First-principles data

DFT (PBEsol) predicts that WGeSi (I4mm) (+2.25% biaxial strain in the (100) plane, other dimensions held) has a mean distance to the nearest neighbour of 2.663 Å, a shortest distance from W to its first shell of neighbours of 2.659 Å and a longest distance from W to its first shell of neighbours of 2.814 Å.
DFT (PBEsol) predicts that CdSiCSe (P3m1, No. 156) (in the CdSiCS lattice) has a mean distance to the nearest neighbour of 2.018 Å and a mean distance from the Se site to its 3 nearest neighbours of 2.455 Å.
DFT (PBEsol) gives hexagonal diamond Si (P63/mmc) (+4.5% biaxial strain in the (0001) plane, other dimensions held) a mean distance to the nearest neighbour of 2.398 Å, a shortest distance from Si to its first shell of neighbours of 2.398 Å and a longest distance from Si to its first shell of neighbours of 2.430 Å.
DFT-LDA gives an isolated sheet of TiOCl (titanium(III) oxide chloride) a mean distance to the nearest neighbour of 2.109 Å, a height between the outermost atoms of 4.891 Å, a lattice constant a of 3.172 Å, a lattice constant b of 3.948 Å and a mean distance from the Ti site to its 4 nearest neighbours of 2.007 Å.
DFT (PBEsol) predicts that Cs2LiInCl6 (P4/mmm, No. 123) (+3.6% axial strain along [110] at fixed cross-section) has a mean distance to the nearest neighbour of 2.719 Å, a shortest distance from Cs to its first shell of neighbours of 3.449 Å and a longest distance from Cs to its first shell of neighbours of 3.449 Å.
r2SCAN meta-GGA predicts that Cs2LiLaBr6 (cesium lanthanum lithium bromide) (Fm-3m, No. 225) (in the Cs2LiLaCl6 lattice) has a mean distance to the nearest neighbour of 2.815 Å and a mean distance from the Br site to its 2 nearest neighbours of 2.682 Å.
r2SCAN meta-GGA predicts that Al4HfZrC5 (R3m) (+1.5% biaxial strain in the (0001) plane, other dimensions held) has a mean distance to the nearest neighbour of 2.101 Å, a shortest distance from Hf to its first shell of neighbours of 2.352 Å and a longest distance from Hf to its first shell of neighbours of 2.379 Å.
DFT (PBEsol) predicts that FeTaO2Se2 (P2/m) (+1.5% uniaxial strain along [001], other dimensions held) has a mean distance to the nearest neighbour of 2.175 Å, a shortest distance from Fe to its first shell of neighbours of 2.152 Å and a longest distance from Fe to its first shell of neighbours of 2.152 Å.